BaGa2O4 in P6322
functional: SevenNet-0+D3(BJ) (machine-learned potential)
ω_max(Γ) of the simulation cell: 836.6 1/cm

Al₈RhIr₂ in Immm, no. 71, (001) face, 11.4 Å slab
functional: hybrid DFT (HSE06)
work function: 4.7 eV